DFT results

We ran LDA+U on Sn2PtCaSi in I4mm and found that its electronic density of states near the Fermi level (within about 0.2 eV) is 0.263 states/eV per atom.